DFT results

We ran r²SCAN on a (211)-oriented surface of nickel monoaluminide (NiAl) (space group No. 221) (slab thickness 16.3 Å, stepped cleavage surface, lateral cell dimensions 4.95 × 8.09 Å, Al at depth 2.10 Å from the uppermost atom) and found that its Bader charge is 1.65 e and its shortest Al-Ni distance is 2.441 Å.
When a (010)-oriented surface of hafnium disilicide (HfSi2) (space group No. 63) (C49 structure, axes c < a < b, 21.9 Å slab, with a stepped cut in a cell of 3.64 × 7.31 Å, on one of the slab's two faces, for the Si atom 0.66 Å below the outermost atom) is calculated with r²SCAN, the Bader charge is -0.47 e and the shortest Si-Si distance is 2.29 Å.
We ran r²SCAN on a (211)-oriented surface of silicon (Si) (space group No. 227) (18.9 Å slab, a cut that shares one atomic plane's atoms between the two sides, reconstructed in a cell of 3.85 × 18.84 Å, for the Si atom 1.53 Å below the outermost atom) (remark: may depend on the slab's thickness; the slab may have begun to change phase, so it may depend on the thickness) and found that its Bader charge is -0.04 e, its shortest Si-Si distance is 2.332 Å and its atomic magnetic moment is 0.02 μB.
When the (110) surface of HfN (space group Fm-3m) (16.0 Å slab, with a stepped cut in a cell of 4.52 × 6.40 Å, for the outermost N atom) is calculated with r²SCAN (remark: r2SCAN probably overstates the clean faces' magnetism), the Bader charge is -1.84 e, the shortest N-Hf distance is 2.189 Å and the atomic magnetic moment is 0.00 μB.
We ran r²SCAN on a (110)-oriented surface of platinum (Pt) (space group No. 225) (slab thickness 15.3 Å, stepped cleavage surface, lateral cell dimensions 2.79 × 7.88 Å, Pt at depth 2.33 Å from the uppermost atom) (remark: a lower, probably false magnetic state was set aside) and found that its Bader charge is -0.01 e and its shortest Pt-Pt distance is 2.682 Å.
We ran r²SCAN on the (111) surface of CdTe (space group F-43m) (18.9 Å slab, with a stepped cut in a cell of 9.27 × 9.27 Å at 60°, on one of the slab's two faces, for the Te atom 0.85 Å below the outermost atom) (remark: may depend on the slab's thickness) and found that its Bader charge is -0.55 e and its shortest Te-Cd distance is 2.787 Å.
We ran r²SCAN on a (001)-oriented surface of hafnia (HfO2) (space group No. 14) (baddeleyite structure, axes a < b < c, β = 100°, 15.6 Å slab, cut between atomic planes 0.21 Å apart, with O outermost on both sides, reconstructed in a cell of 5.11 × 10.36 Å, on one of the slab's two faces, for the outermost O atom) and found that its Bader charge is -1.21 e and its shortest O-Hf distance is 1.93 Å.
When a (311)-oriented surface of titanium carbide (TiC) (space group No. 225) (15.7 Å slab, cut between atomic planes 0.65 Å apart, with C outermost on one side and Ti on the other, reconstructed in a cell of 5.30 × 6.12 Å at 107°, on the side cut with C outermost, for the C atom 0.13 Å below the outermost atom) is calculated with r²SCAN (remark: may depend on the slab's thickness; r2SCAN probably overstates the clean faces' magnetism), the Bader charge is -0.89 e, the shortest C-C distance is 1.335 Å and the atomic magnetic moment is 0.01 μB.